Q: What does DFT-PBEsol give for a substitutional Zr impurity at the Ta site in Nb2TaTiN4 (P3m1) (1 out of 4)?
A: The substitution energy is -0.90 eV.

Task: estimate the DFT-PBE result for a substitutional Hf impurity at the Y site (next to 1 Co) in Bi2AgCoY2 (R3m) (1 out of 8) (remark: doubtful: it includes the strain energy of another functional's geometry).
Answer: substitution energy 1.61 eV

Q: What does DFT-PBE give for a substitutional Ge impurity at the Bi site in wittichenite BiCu3S3 (1 out of 4)?
A: The substitution energy is 0.19 eV.

Task: estimate the DFT (r2SCAN) result for a substitutional Bi impurity at the Si site in Ge5Si (P2_1) (1 out of 4) (remark: doubtful: it includes the strain energy of another functional's geometry).
Answer: substitution energy 1.37 eV

Task: estimate the DFT-PBE result for a substitutional Cl impurity at the O site in OsO3 (osmium(VI) oxide) (Pm-3m) (1 out of 24) (remark: doubtful).
Answer: substitution energy 2.15 eV

Q: What does DFT (LDA) give for a substitutional In impurity at the Si site in HgCu2SiSe4 (I-4) (1 out of 4) (remark: doubtful: it includes the strain energy of another functional's geometry)?
A: The substitution energy is -0.05 eV.

Task: estimate the DFT (r2SCAN) result for a substitutional Cl impurity at the N site in Zr2CN (R-3m) (1 out of 7).
Answer: substitution energy 3.01 eV

Q: What does DFT (LDA) give for a substitutional vanadium impurity at the Mo site in MoTiTe4 (P-6m2) (1 out of 4) (remark: doubtful: it includes the strain energy of another functional's geometry)?
A: The substitution energy is -0.11 eV.

Task: estimate the DFT-PBEsol result for a substitutional Si impurity at the Ga site in Al2GaN3 (P3m1) (1 out of 4).
Answer: substitution energy 0.09 eV

Task: estimate the DFT-PBEsol result for a substitutional Mn impurity at the Re site in AlRe2 (I4/mmm) (1 out of 18).
Answer: substitution energy 0.19 eV

Task: estimate the DFT-PBEsol result for a substitutional F impurity at the O site in stishovite (silicon dioxide) (P4_2/mnm) (1 out of 16).
Answer: substitution energy 4.55 eV

Task: estimate the DFT (LDA) result for a substitutional La impurity at the Ba site in Ba4KSb3O (Fmmm) (1 out of 16) (remark: doubtful: it includes the strain energy of another functional's geometry).
Answer: substitution energy 0.08 eV

Q: What does PET-OMAD-S+D3(BJ) (machine-learned potential) give for a substitutional Zn impurity at the Al site (site 1 of 5) in Al5GaSb6 (P3m1) (1 out of 15)?
A: The substitution energy is 0.55 eV.

Task: estimate the DFT-PBEsol result for a substitutional Te impurity at the Sb site in ordered AlP0.5Sb0.5 (P-4m2) (1 out of 8) (remark: doubtful: it includes the strain energy of another functional's geometry).
Answer: substitution energy 0.06 eV

Task: estimate the DFT (LDA) result for a substitutional Sr impurity at the Nd site in NdLaH6 (R-3m) (1 out of 4).
Answer: substitution energy 0.85 eV

Task: estimate the PET-OMat-S (machine-learned potential) result for a substitutional In impurity at the Sn site (site 2 of 2) in Sn2SiGe3 (P3m1) (1 out of 8).
Answer: substitution energy 0.29 eV

Task: estimate the DFT (LDA) result for a substitutional P impurity at the Si site (site 3 of 4) in ordered Sn0.2Ge0.4Si0.4 (Cm) (1 out of 12) (remark: doubtful).
Answer: substitution energy 0.27 eV

Q: What does PET-OMat-S+D3(BJ) (machine-learned potential) give for a substitutional Si impurity at the Ga site in ordered Ga0.5Al0.5P (P-4m2) (1 out of 8)?
A: The substitution energy is 0.59 eV.

Task: estimate the DFT-PBEsol result for a substitutional S impurity at the Cl site (site 4 of 4) in Zr6Ba2BCl17 (I4/m) (1 out of 17) (remark: doubtful).
Answer: substitution energy 1.92 eV

Task: estimate the revPBE result for Ge substituting for Si in tetragonal WSi2 (I4/mmm) (1 in 18).
Answer: substitution energy 0.80 eV

Q: What does MACE-MPA-0+D3(BJ) (machine-learned potential) give for a substitutional Cu impurity at the Zn site in ZnSnTe2 (R3m) (1 out of 7)?
A: The substitution energy is 0.77 eV.

Q: What does WC give for a substitutional F impurity at the O site (next to 1 W) in ordered W0.5Mo0.5O3 (P4/nmm) (1 out of 24) (remark: doubtful: it includes the strain energy of another functional's geometry)?
A: The substitution energy is -1.38 eV.

Q: What does DFT-PBE give for a substitutional Mg impurity at the Li site in NaCl-type lithium hydride (1 out of 27) (remark: doubtful)?
A: The substitution energy is 1.81 eV.

Task: estimate the PET-OMat-S (machine-learned potential) result for Ga substituting for Al (next to 9 Al and 3 Mo) in NbMoAl10 (R-3) (1 in 40).
Answer: substitution energy 0.31 eV

Q: What does DFT (LDA) give for a substitutional Bi impurity at the Sn site in SnHfSi2O8 (I-4m2) (1 out of 4) (remark: doubtful: it includes the strain energy of another functional's geometry)?
A: The substitution energy is 2.43 eV.

Q: What does SevenNet-l3i5 (machine-learned potential) give for a substitutional O impurity at the C site in Nb3Ta3C2B4 (P-3m1) (1 out of 6)?
A: The substitution energy is -1.47 eV.

Q: What does DFT-PBE give for a substitutional As impurity at the Si site (site 3 of 3) in orthorhombic barium silicide (Pnma) (1 out of 16)?
A: The substitution energy is -0.20 eV.

Q: What does DFT (LDA) give for W substituting for Ti in HfZrTi2Si8 (Cm) (1 in 4) (remark: doubtful: it includes the strain energy of another functional's geometry)?
A: The substitution energy is 2.11 eV.

Task: estimate the DFT (r2SCAN) result for a substitutional As impurity at the C site (site 3 of 10) in TiSiC2 (Cm) (1 out of 20).
Answer: substitution energy 2.51 eV

Q: What does MACE-MPA-0 (machine-learned potential) give for a substitutional Bi impurity at the Te site (site 1 of 4) in Sb4SeSTe4 (P1) (1 out of 12)?
A: The substitution energy is 0.42 eV.

Q: What does DFT-PBE give for a substitutional Cl impurity at the S site in CaS (calcium sulphide) (R-3m) ((111)-oriented, in-plane biaxial strain of +1.2%, 1 of 16 sites doped)?
A: The substitution energy is 0.82 eV.

Task: estimate the SevenNet-0 (machine-learned potential) result for As substituting for O (next to 3 Si) in SnSi3O8 (Cmmm) (1 in 32) (remark: doubtful: it relaxed to a cell whose proportions differ from the given one's by over 8%).
Answer: substitution energy 8.41 eV